{"compound": "Sn2SiC", "space_group": "P3m1, #156", "system": "+1% [0001] uniaxial strain", "method": "DFT (LDA)", "remark": "without LO-TO splitting", "highest optical phonon frequency at Γ [cm-1]": 541}
{"compound": "Mg3Sc4Ru", "space_group": "P4/mmm, #123", "method": "SOGGA11", "mean atomic volume [A^3/atom]": 23.2}
{"compound": "Ag2CS3", "space_group": "P21/m, #11", "method": "DFT (r2SCAN)", "crystal density [g/cm3]": 4.283, "mean nearest-neighbour distance [Å]": 1.949, "lattice constant a [Å]": 4.049, "b-axis lattice constant [Å]": 11.24, "lattice parameter c [Å]": 5.590, "β (conventional cell) [°]": 99.27}
{"compound": "Y2C", "space_group": "P-3m1", "method": "r2SCAN+D3(BJ)-ATM", "in-plane ρλ product [10⁻¹⁶ Ω m²]": 15.77, "c-axis resistivity scaling figure of merit (ρ0λ) [10⁻¹⁶ Ω m²]": 34.83}